r2SCAN gives HfV₂NiSi₄ (hafnium vanadium nickel silicide) (space group Pm) a formation energy of -0.40 eV/atom.
r2SCAN predicts that TiTaGaC (titanium tantalum gallium carbide) (space group P3̄m1) has a formation energy of -0.75 eV/atom.
r2SCAN gives Sc6Ru3Pt2 (space group Immm) a formation energy of -0.84 eV/atom.
AM05 gives TaNbCo2Ag4 (space group P-4m2) a formation energy of 0.33 eV/atom.